1. corundum (Al2O3), Ru(i) center, net spin 1 μB at charge -1 and 0 μB at charge -2: r2SCAN + one-dimensional multiphonon theory with HSE06 coupling (remark: one charge is never the lowest (negative U); such values missed their lab check badly, and real capture can be far faster) direct multiphonon electron capture cross-section at 300 K, charge state -1 2.1e-16 cm²
2. gas-phase reaction Ru(iPr-amd)2(CO)2 + H2 → RuH(iPr-amd)(CO)2 + HiPr-amd, iPr-amd: N,N'-diisopropylacetamidinato: transition-state theory on r2SCAN-D4//PBE0-D3(BJ) (remark: not checked against measurements; oxidative addition wasn't searched) log10 of the pseudo-first-order rate constant in s⁻¹ at 100 Pa of co-reactant and 200 °C -8.7, log10 of the pseudo-first-order rate constant in s⁻¹ at 100 Pa of co-reactant and 300 °C -6.4, log10 of the pseudo-first-order rate constant in s⁻¹ at 100 Pa of co-reactant and 400 °C -4.8
3. SiH4 adsorbed on a clean 4H-SiC (11-20) slab, coverage 0.93 per nm², reacted: split into SiH3 (on C) and H (on Si), 1 Si-H bond opened: rev-vdW-DF2//r2SCAN+rVV10 (remark: the same calculation in r2SCAN+rVV10 missed its lab check; other products may be lower) energy of reactive adsorption from the gas phase, negative for exothermic adsorption -2.81 eV
4. an isolated pair of neutral F and Re atoms, lowest electronic state found, classical scattering by the repulsive part of the potential, by centre-of-mass energy: scalar-relativistic Hartree-Fock (remark: not checked against measurements) diffusion cross section at 100 eV 2.98 Å², diffusion cross section at 300 eV 1.83 Å², diffusion cross section at 1000 eV 0.981 Å², diffusion cross section at 3000 eV 0.485 Å²
5. wurtzite Al0.67Sc0.33N(0001) thin-film capacitor with its top and bottom Pt(111) electrodes shorted together, 8 cation planes thick, ordered alloy with zigzag chains of the rarer cation, fcc Pt strained to fit the film, abrupt single-domain model, with Si in place of all the outermost cations at its top interface: spin-polarized r2SCAN+rVV10 on geometries relaxed without spin (remark: not checked against measurements; an electrode reconstructed) [E(P↑) − E(P↓)]/A 0.57 J m-2
6. gas-phase formation of Pt(CH3O)Cl(CO)2 and HCl from PtCl2(CO)2 and CH3OH by protonolysis: ωB97M-V//ωB97X-D3(BJ) (remark: this method missed its lab check on transition metals' reaction enthalpies) ΔH of reaction at 298 K 74.9 kJ/mol, Gibbs free energy change for the reaction at 100 °C and 1 bar 82.9 kJ/mol, Gibbs free energy change for the reaction at 200 °C and 1 bar 85.1 kJ/mol, Gibbs free energy change for the reaction at 300 °C and 1 bar 87.1 kJ/mol, Gibbs free energy change for the reaction at 400 °C and 1 bar 89.1 kJ/mol
7. a-HfO2 (6.7 OH/nm²), O atom (in CO2; bonded to C; accepting an H bond from O) of reacted CO2 (turned into CHO3 (with OH from the slab, on Hf)), coverage 0.84 per nm²: HSE06 ΔSCF on r2SCAN+rVV10 geometries (remark: its lab check passed, but had no case like this; one small patch, and a learned potential made the glass; other products may be lower) O 1s binding energy (referenced to the vacuum level of the adsorbate-free surface, calibrated to one measured line) 535.87 eV, binding energy offset of the oxygen 1s photoemission peak from the substrate's own peak 1.52 eV
8. an O vacancy near the interface of SiO2 on Si3N4, 0.2 Å into the amorphous SiO2 from interface 2, at a site bonded to 2 Si: hybrid DFT (HSE06) (remark: one site in one model; the defect moves or rebonds away from this site; this method missed its lab check) (+2/0) charge transition level above the VBM of amorphous Si3N4 0.23 eV, E_CBM(a-Si3N4) − ε(+2/0) 4.21 eV, (+2/0) charge transition level above the VBM of amorphous SiO2 2.56 eV, E_CBM(a-SiO2) − ε(+2/0) 4.91 eV
9. interstitial oxygen in amorphous indium gallium zinc oxide (In:Ga:Zn = 3:2:1), at a site where it rests at charge 0 as a peroxide ion, with O bonded to Zn at 2.10 Å, In at 2.13 Å, In at 2.37 Å, and O bonded to Ga at 2.08 Å, In at 2.27 Å, In at 2.58 Å: DFT (r2SCAN) (remark: a learned potential made the glass; not checked against measurements, and a related check on crystals missed; one site in one model) (0/2−) defect level above the top of the valence band 0.55 eV
10. low-density amorphous structure of InGaZnO4 at 5.24 grams per cubic centimetre, O atom (bonded to 1 In, 1 Ga and 1 Zn; 3.73 Å from the defect) at an O vacancy holding one H (charge +1; as H on metal; the missing O was bonded to 2 Ga and 1 Zn; nearest metals Ga at 1.9 Å, Zn at 2.7 Å, Ga at 3.1 Å, Zn at 3.2 Å and Ga at 3.3 Å): DFT (r2SCAN) (remark: such values missed their lab check; a learned potential made the glass) ¹⁷O NMR quadrupolar coupling parameter C_Q 5.22 MHz, EFG asymmetry parameter η 0.77
11. gas-phase reaction TiBr4 + SiH4 → TiHBr3 + SiH3Br: PBE0-D3(BJ) (remark: not checked against measurements) one-step activation enthalpy at 298 K relative to the separated reactants 109.4 kJ/mol, entropic term ΔS‡ of the one-step barrier at 298 K and 1 bar, measured from separated reactants -122 J/(mol K)
12. Ruddlesden-Popper Ba3Ti2O7, (001) film at 0% biaxial strain, space group Fmm2: r2SCAN+rVV10 (remark: not checked against measurements) normalized projection of the VBM onto O atoms 0.98, Ti contribution to the conduction band minimum 0.90, O contribution to the conduction band minimum 0.08
13. beta-Si3N4, Fe(Si) center, net spin 5 μB at charge -1 and 4 μB at charge -2: DFT (r2SCAN) (remark: such values missed their lab check) PL FWHM (0 K, electron capture, initial charge -1) 0.52 eV, emission linewidth at 0 K for hole capture by the -2 charge state 0.54 eV
14. O2_ad → 2 O_ad on Rh(111) with a preadsorbed Cl layer of 6.0 atoms nm⁻², 1.01 nm² cell: harmonic transition-state theory on optB88-vdW//rev-vdW-DF2 (remark: the same calculation in rev-vdW-DF2 missed its lab check on clean surfaces' barriers; any barrier to entering the layer is left out) log10(sr) at 300 °C, with sr the reactive sticking coefficient without blocking by the layer 0.0
15. alpha-SnO, Si(Sn) center, with the pure elements as reservoirs: hybrid DFT (HSE06) (remark: an unsure finite-size correction; not checked against measurements) midgap formation energy -0.16 eV, equilibrium charge state for a mid-gap Fermi level 2 e, formation energy (charge +2, Fermi level at VBM) -0.51 eV, formation energy (charge +1, Fermi level at VBM) -0.32 eV, formation energy (charge 0, Fermi level at VBM) -0.08 eV
16. amorphous In-Ga-Zn oxide (In:Ga:Zn = 5:1:3), O atom (bonded to 1 In and 3 Zn; 2.85 Å from the defect) at an O vacancy (charge +2; the missing O was bonded to 3 In and 1 Zn; nearest metals Zn at 2.1 Å, In at 2.5 Å, In at 2.8 Å, In at 2.9 Å and Zn at 3.2 Å): LAK on r2SCAN geometries (remark: such values missed their lab check; a learned potential made the glass; includes a lasting rearrangement of the glass; the sign means little, as η is near 1) ¹⁷O NMR quadrupolar coupling parameter C_Q -1.80 MHz
17. reaction Mo(CH2CHCHCH2)3(g) + 16/3 O3(g) → Mo(s) + CH2CHCHCH2(g) + 8 CO2(g) + 6 H2(g): RPBE//rev-vdW-DF2 (remark: this method missed its lab check, putting depositions too far uphill) ZPE-uncorrected reaction energy (electronic energies only) -40.33 eV, Gibbs reaction energy at 200 °C, all gases at 1 bar each -46.67 eV, Gibbs reaction energy at 300 °C, all gases at 1 bar each -47.82 eV, Gibbs reaction energy at 400 °C, all gases at 1 bar each -48.97 eV
18. Ge (Fd-3m) with P on 1.85% of the Ge sites (8.1×10²⁰ cm⁻³), periodic array of neutral dopants, at the undoped r2SCAN lattice, no spin-orbit coupling, conduction band edge taken at L: HSE06 on r2SCAN geometries (remark: this method missed its lab check; the sampled k-points may miss some valleys) optical effective mass of electrons m*_opt 0.182 m_0, unscreened free-carrier plasma energy 2.48 eV
19. HfO2 (monoclinic, (010) orientation) between TiN(001) electrode layers, O atom (bonded to 3 Hf at 2.12 to 2.18 Å and 1 Ti at 2.25 Å; 5.1 Å from the defect's centre; 2.2 Å into the monoclinic HfO2(010) from the electrode's outer plane) at an O vacancy (4.2 Å into the monoclinic HfO2(010) from the electrode's outer plane) in a stack: r2SCAN ΔSCF (remark: atoms' shifts narrowly missed their lab check; one small model of the interface; the stack has a lower, rebuilt form; atoms move off their sites) ΔBE (O 1s, same atom, with defect minus without) 0.85 eV
20. cluster of 5 Ir atoms on the bare GaN(10-10) surface, lowest flat-lying form: r2SCAN+rVV10 smallest Ir-Ir separation within the cluster 2.34 Å, shortest adsorbate–N(surface) distance 1.90 Å, cluster net charge from Bader analysis -0.17 e, Hirshfeld net spin population N↑ − N↓ of the cluster 2.6 Bohr magnetons, cluster adhesion energy referenced to the unrelaxed gas-phase cluster in its supported shape (positive means bound) 9.42 eV
21. monoclinic (P21/c) Hf0.5Zr0.5O2 with Ge on 6.25% of the cation sites, clamped to the polar phase's (001) plane at -3% biaxial strain, in its own lowest orientation, one quasi-random Hf15Zr15Ge2O64 cell: DFT (r2SCAN) (remark: not checked against measurements) calculated bandgap (counting any defect levels) 4.1 eV
22. amorphous Si4O5N2, reaction Si-O + HF → Si-F + H-O of one molecule with one Si-O bond, at one 1.65 Å bond picked for a low product, with the attacked Si bonded to 2 O and 2 N, and the leaving O to 2 Si at an angle of 91° to the bond: r2SCAN on r2SCAN+rVV10 geometries (remark: barely checked against measurements; a learned potential made the glass; probably about 0.2 eV too low, to judge by coupled cluster on molecules; the attacked bond doesn't fully break) TS energy (relative to the isolated molecule and bare glass) 0.48 eV, ΔE‡ relative to the molecule's lowest minimum beside the bond 0.46 eV
23. heterostructure of monolayer WS2 on polar monolayer CuBiP2S6, 2×2 on 1×1 cells, the polar layer strained to fit, the polar layer's dipole towards WS2, which lies on its side with the Cu: r2SCAN+rVV10 (remark: not checked against measurements) interlayer binding energy 17.21 meV/Å^2, interlayer distance between facing atomic planes 3.280 Å, electrostatic potential difference (top vacuum minus bottom vacuum) 0.250 V, 2D electron density gained by WS2 from the polar layer 1.28 ×10¹² cm⁻²
24. α-AlF3(01-12) with one extra AlF3 formula unit, reaction Al(CO)2* + 3 F* → AlF3(CO)2(g) at the added Al atom (originally bonded to 5 F), 1.92 nm² cell: HSE06-D3(BJ)//r2SCAN+rVV10 (remark: not checked against measurements; a state may be metastable) ΔE_des of the etch product 2.09 eV
25. Cl⁻ formation from gaseous CHClBrI by electron-induced ion-pair dissociation, leaving CHBrI⁺: ωB97M-V//ωB97X-D3(BJ) (remark: not checked against measurements) thermodynamic threshold energy at 0 K 7.52 eV
26. 3-layer-thick WS2 film with an AbA–CaC–AcA stacking pattern, sites lettered from the bottom, anions in capitals: HSE06 on r2SCAN+rVV10 geometries (remark: not checked against measurements) calculated bandgap 1.8 eV
27. reconstructed clean β-Ga2O3(010) surface after adsorption of 7.3 HCl molecules per nm², 1.37 nm² cell: r2SCAN+rVV10 (remark: a rebuilt layer, which a real surface needn't reach) mean Bader charge before modification of surface Ga bonded to 1 Cl of the added atoms 1.93 e, mean atoms-in-molecules (AIM) Bader charge after the modification for surface Ga having 1 added Cl in its coordination shell 1.91 e, average backbond length to O before the modification for surface Ga bound to 1 of the added Cl (intact backbonds only) 1.961 Å, mean Ga–O back-bond length after modification, intact back bonds of surface Ga bonded to 1 added Cl 1.903 Å
28. two-atom system of uncharged F and Ge in free space, lowest electronic state found, head-on collision, by centre-of-mass energy: scalar-relativistic PBE0 (remark: not checked against measurements) classical turning point at 1 eV 1.307 Å, classical turning point at 3 eV 1.266 Å, classical turning point at 10 eV 1.170 Å, classical turning point at 30 eV 1.029 Å, classical turning point at 100 eV 0.830 Å, classical turning point at 300 eV 0.615 Å
29. SiO2 on Si0.75Ge0.25(001) coherently strained to Si, Si dangling bond (backed by two Si and one Ge, a centre of the Pb family) near the interface, 0.9 Å into the Si0.75Ge0.25 from interface 1: DFT (r2SCAN) (remark: one site in one model; the same calculation in HSE06 failed its lab check on Si and SiC) effective electron correlation energy, U_eff, of the defect in charge state 0 0.62 eV
30. wurtzite CoO(0001) with 5.7 bridging OH per nm² (a model of cobalt's native oxide), acetic acid adsorbed, 1.40 nm² cell: rev-vdW-DF2//r2SCAN+rVV10 (remark: not checked against measurements; this method nearly closes the oxide's gap) molecular adsorption energy (negative if bound) -0.67 eV
31. gaseous InBr3, name: indium tribromide: ωB97M-V//ωB97X-D3(BJ) energy change of the cation on relaxation from the neutral geometry -0.76 eV, energy change on structural relaxation of the anion after vertical electron attachment -1.21 eV
32. aluminum silicate model compound Si(OH)3-OAl(OH)2(H2O) undergoing Si–O cleavage by HF combined with H3O⁺ in aqueous medium, 3 further explicit waters, etchant at 1 mol/L, its parts already together, an alternative to the lowest path found, associative path: r2SCAN-D4/SMD//B3LYP-D4 (remark: this method missed its lab check; the metal has fewer neighbors than in many solids, so may react far more easily than its film; the metal may hold too few waters; forms with a further bridge, which can be much lower, were left out) Gibbs free energy barrier at 25 °C (largest rise from the reactants or any preceding minimum) 51.3 kJ/mol